DFT results

RhCu5 in P2/m
functional: PBEsol+DMFT
largest lasting moment of a d shell in the paramagnet: 0.086 μB
largest instantaneous moment of a d shell: 1.100 μB
mass enhancement of the quasiparticles: 1.086

Pd2PtTl in C2/m
functional: PBEsol+DMFT
largest lasting moment of a d shell in the paramagnet: 0.038 μB
largest instantaneous moment of a d shell: 0.712 μB
mass enhancement of the quasiparticles: 1.036

CHfSbTi in P-6m2, using the HfZrCSb cell parameters
functional: PBEsol+DMFT
largest lasting moment of a d shell in the paramagnet: 0.152 μB
largest instantaneous moment of a d shell: 1.584 μB
mass enhancement of the quasiparticles: 1.097

WMoS4 in Amm2
functional: PBEsol+DMFT
largest lasting moment of a d shell in the paramagnet: 0.032 μB
largest instantaneous moment of a d shell: 1.719 μB